the gas-phase dissociative electron attachment e⁻ + SnBr3I → SnBr3 + I⁻; CCSD(T)//ωB97X-D3(BJ) (remark: not checked against measurements); 0 K thermochemical threshold energy -0.59 eV
gas-phase dissociative ionization e⁻ + Ru(EtCp)Me → RuMe⁺ + EtCp + 2 e⁻; r2SCAN-D4//ωB97X-D3(BJ) (remark: not checked against measurements; a ground state's spin is unsure); 0 K thermochemical threshold energy 11.26 eV
gas-phase dipolar dissociation e⁻ + NbF → Nb⁺ + F⁻ + e⁻; ωB97M-V//ωB97X-D3(BJ) (remark: not checked against measurements; an atom's spin-orbit lowering may be too small); 0 K thermochemical threshold energy 9.13 eV
gas-phase ion-pair formation e⁻ + SiF3(OMe) → SiF3⁻ + OCH3⁺ (rearranged) + e⁻; ωB97M-V//ωB97X-D3(BJ) (remark: not checked against measurements); 0 K thermochemical threshold energy 10.02 eV
the gas-phase dissociative electron attachment e⁻ + Te(SiMe3)Cl → TeCl + SiMe3⁻; ωB97M-V//ωB97X-D3(BJ) (remark: not checked against measurements); 0 K thermochemical threshold energy 1.98 eV
gas-phase ion-pair formation e⁻ + Hf(OMe) → Hf⁺ + OCH3⁻ + e⁻; ωB97M-V//ωB97X-D3(BJ) (remark: not checked against measurements; spin-contaminated; an atom's spin-orbit lowering may be too small); 0 K thermochemical threshold energy 10.14 eV
dissociation of an isolated GeOF2 molecule into GeOF and F⁻ upon capture of a free electron; r2SCAN-D4//ωB97X-D3(BJ) (remark: not checked against measurements); 0 K thermochemical threshold energy 1.14 eV
dissociative attachment of a free electron to MoH2Cl (gas phase, products MoH2⁻ and Cl); r2SCAN-D4//ωB97X-D3(BJ) (remark: not checked against measurements); 0 K thermochemical threshold energy 3.04 eV
gas-phase dissociative ionization e⁻ + Mo(CO)2(CNMe) → Mo(CO)2 + CNMe⁺ + 2 e⁻, CNMe: methyl isocyanide; B2GP-PLYP-D3(BJ)//ωB97X-D3(BJ) (remark: not checked against measurements; a ground state's spin is unsure); 0 K thermochemical threshold energy 14.02 eV
gas-phase ion-pair formation e⁻ + BBr3(SMe2) → BBr2(SMe2)⁺ + Br⁻ + e⁻; PBE0-D3(BJ)//ωB97X-D3(BJ) (remark: not checked against measurements); 0 K thermochemical threshold energy 6.33 eV
gas-phase dissociative ionization e⁻ + Sn(OMe)3 → Sn(OMe)2⁺ (rearranged) + OCH3 + 2 e⁻; PBE0-D3(BJ)//ωB97X-D3(BJ) (remark: not checked against measurements); 0 K thermochemical threshold energy 9.38 eV
gas-phase dissociative ionization e⁻ + AlCl(OEt) → AlCl + OEt⁺ (rearranged) + 2 e⁻; ωB97M-V//ωB97X-D3(BJ) (remark: not checked against measurements); 0 K thermochemical threshold energy 8.84 eV
the gas-phase ion-pair formation e⁻ + AsMe2(NHMe) → AsMe2⁻ + NHMe⁺ (rearranged) + e⁻; ωB97M-V//ωB97X-D3(BJ) (remark: not checked against measurements); 0 K thermochemical threshold energy 7.96 eV
dissociative attachment of a free electron to SnH2F2 (gas phase, products SnH2F⁻ and F); B2GP-PLYP-D3(BJ)//ωB97X-D3(BJ) (remark: not checked against measurements); 0 K thermochemical threshold energy 2.69 eV
appearance of Cl⁺ from gaseous SiHFCl under electron impact (co-products: SiHF + 2 e⁻); CCSD(T)//ωB97X-D3(BJ) (remark: not checked against measurements); 0 K thermochemical threshold energy 16.22 eV
gas-phase electron-impact dissociative ionization e + Rh(CO)(NO) → Rh(NO)⁺ + CO + 2e; ωB97M-V//ωB97X-D3(BJ) (remark: not checked against measurements; unsure, as CCSD(T) disagrees); 0 K thermochemical threshold energy 9.46 eV